Calculated properties

Compound & Space group & Case & Functional & Remark & Result & experiment \\
\hline
Ca2Ni3AlSi4 & P-4m2 & neutral Ni vacancy (5-fold site), 30-atom cell, from the pure elements & HSE06 hybrid DFT & doubtful: it includes the strain energy of another functional's geometry & formation enthalpy 1.94 eV & - \\
monoclinic Ba$_{2}$TiSe$_{4}$ & P2$_{1}$/m & neutral selenium vacancy defect (site 2 of 3), 28-atom cell, μ$_{i}$ = μ$_{i}$(pure element) & r²SCAN+D3(BJ)-ATM & doubtful: it includes the strain energy of another functional's geometry & formation enthalpy 4.17 eV & - \\
rhombohedral La$_{5}$Y$_{3}$S$_{8}$ & R-3m & strontium substituting for lanthanum (site 1 of 3), site fraction 1/10 & r²SCAN+D3(BJ)-ATM & - & ΔE$_{sub}$ 0.18 eV & - \\
tetragonal SrCo$_{2}$PAs & I4mm & zinc substituting for cobalt, site fraction 1/10 & DFT (PBEsol) & - & electronic DOS in a window of about ±0.4 eV centered on the Fermi energy 0.736 states/eV per atom; spin polarization near the Fermi level 5.17 %; net spin magnetisation per cell 3.013 μB; largest local magnetic moment (spin contribution) 0.372 μB & - \\
orthorhombic trichromium dicarbide (Cr$_{3}$C$_{2}$) & Cmcm & iron substituting for chromium (site 2 of 2), site fraction 1/18 & r2SCAN meta-GGA & - & electronic DOS in a window of about ±0.4 eV centered on the Fermi energy 0.765 states/eV per atom & - \\
rhombohedral CoCu$_{2}$Al$_{2}$ & R3m & gallium substituting for aluminum (next to 9 Al and 3 Co), site fraction 1/14 & r2SCAN meta-GGA & - & electronic DOS in a window of about ±0.4 eV centered on the Fermi energy 0.450 states/eV per atom; spin polarization near the Fermi level -30.80 %; net spin magnetisation per cell 10.4 μB; largest local magnetic moment (spin contribution) 1.654 μB & - \\
rhombohedral Ga$_{4}$AlPSb$_{4}$(11-20) surface & R3m & 8.5-Å-thick slab & DFT-LDA & doubtful: it includes the strain energy of another functional's geometry & specific surface energy 0.62 J/m2 & - \\
tetragonal FeIr$_{4}$Al$_{3}$ & P4/mmm & neutral iridium vacancy defect, 32-atom cell, μ$_{i}$ = μ$_{i}$(pure element) & MACE-MPA-0 (machine-learned potential) & - & formation enthalpy 1.36 eV & - \\
monoclinic Cd$_{4}$HfSnO$_{8}$ & P2/m & - & r2SCAN meta-GGA & - & lattice parameter a 5.560 Å; lattice parameter b 3.206 Å; unit cell dimension c 10.06 Å & - \\
trigonal Mg$_{6}$PtAg$_{2}$(10-11) surface & P-3m1 & 11.0-Å-thick slab & SevenNet-l3i5 (machine-learned potential) & - & specific surface energy 0.57 J/m2 & - \\
monoclinic La$_{3}$Pd$_{2}$Sn$_{4}$ & C2/m & - & r2SCAN meta-GGA & - & smallest interatomic separation 2.712 Å & - \\
LaPt4Ge12 & Im-3 & neutral H interstitial, 34-atom cell & r2SCAN meta-GGA & - & maximum host-atom displacement 0.298 Å & - \\
monoclinic Ge$_{8}$SSe$_{7}$ & Cm & antimony substituting for selenium (site 1 of 5), site fraction 1/14 & SCAN+rVV10 & doubtful: it includes the strain energy of another functional's geometry & ΔE$_{sub}$ 1.65 eV & - \\
rhombohedral Zr$_{7}$CrN$_{8}$ & R-3m & - & HSE06 hybrid DFT & - & largest local magnetic moment (spin contribution) 2.509 μB & - \\
trigonal IrCoPbO$_{6}$ & P312 & - & DFT (PBEsol) & - & electronic DOS in a window of about ±0.4 eV centered on the Fermi energy 0.666 states/eV per atom & - \\
beta-gallium monoselenide & P6$_{3}$/mmc & rhodium substituting for selenium, site fraction 1/16 & rVV10 & doubtful: the moment doesn't fit the electron count, so bands are partly filled on this k-mesh & net spin magnetisation per cell 0.552 μB; largest local magnetic moment (spin contribution) 0.041 μB & - \\
Ga8P2As5Sb & Pm & Si substituting for Ga (site 5 of 8), 1 in 16 & r2SCAN meta-GGA & doubtful & ΔE$_{sub}$ 1.50 eV & - \\
tetragonal TiNbCN & P4mm & - & rVV10 & - & electronic DOS in a window of about ±0.4 eV centered on the Fermi energy 0.428 states/eV per atom & - \\
Hf2Ge & I4/mcm & - & r2SCAN meta-GGA & - & volume per atom 19.1 Å^3/atom & - \\
rhombohedral ScRu$_{2}$CoGa$_{4}$(11-20) surface & R-3m & 6.4-Å-thick slab & r2SCAN meta-GGA & - & ⟨d$_{NN}$⟩ 2.526 Å; separation of the film's two opposite outermost atomic planes 4.675 Å; smallest interatomic separation 2.429 Å & - \\
monoclinic In$_{5}$NP$_{2}$As$_{2}$ & Cm & neutral indium vacancy defect (site 3 of 5), simulation box of 30 atoms & r²SCANh & doubtful & net spin magnetisation per cell 0.500 μB; largest local magnetic moment (spin contribution) 0.066 μB & - \\
trigonal Li$_{3}$SmBi$_{2}$ & P-3m1 & - & PBEsol+U+SOC & - & magnetization M 0.94 μB/atom & - \\
orthorhombic LiH$_{2}$OCl & Pmma & - & BLYP & - & calculated widest gap in the density of states around E$_{F}$ 5.424 eV; calculated energy gap between occupied and unoccupied states 5.424 eV & - \\
trigonal Co$_{2}$Si$_{3}$(0001) surface & P-3m1 & 13.9-Å-thick slab & r2SCAN meta-GGA & - & work function Φ 4.83 eV & - \\
tetragonal Ag$_{4}$Zn$_{5}$Al & P4/mmm & - & HSE06 hybrid DFT & - & electronic DOS in a window of about ±0.2 eV centered on the Fermi energy 0.253 states/eV per atom & - \\
monoclinic indium orthovanadate & C2/m & gold substituting for indium (site 1 of 2), site fraction 1/4 & DFT (PBEsol) & - & net spin magnetisation per cell 2 μB; largest local magnetic moment (spin contribution) 0.833 μB & - \\
MgZnO2 & P3m1 & - & HSE06 hybrid DFT & - & calculated widest gap in the density of states around E$_{F}$ 3.521 eV; calculated energy gap between occupied and unoccupied states 3.521 eV & Mg0.5Zn0.5O (alloy): band gap 4.5 eV (film) \\
monoclinic Sc$_{2}$In$_{3}$GaN$_{6}$ & C2/m & neutral nitrogen vacancy defect (next to 4 In and 2 Sc), 36-atom cell, μ$_{i}$ = μ$_{i}$(pure element) & DFT (PBEsol) & - & formation enthalpy 1.82 eV & - \\
TiPdPb & F-43m & neutral Ti-on-Pd antisite, 24-atom cell & HSE06 hybrid DFT & doubtful: the moment doesn't fit the electron count, so bands are partly filled on this k-mesh & calculated energy gap between occupied and unoccupied states 0.000 eV; net spin magnetisation per cell 3.5 μB; largest local magnetic moment (spin contribution) 1.124 μB & - \\
stannite Cu2HgGeS4 & I-42m & Au substituting for Ge, 1 in 4 & vdW-DF3-opt2 & - & calculated energy gap between occupied and unoccupied states 0.000 eV & - \\
NiGaO$_{3}$ & - & (001) slab, ~9 Å slab cut parallel to {0001} of the hexagonal parent structure, with In occupying the outermost Ga sites & DFT (PBEsol) & - & ⟨d$_{NN}$⟩ 1.893 Å; vertical distance between the top and bottom atoms 7.201 Å; substituent–host NN distance in the slab 2.010 Å & - \\
rhombohedral SrCa$_{8}$Bi$_{6}$(10-11) surface & R-3 & 14.8-Å-thick slab & PBEsol+D3(BJ) & - & calculated E$_{gap}$ 0.44 eV & - \\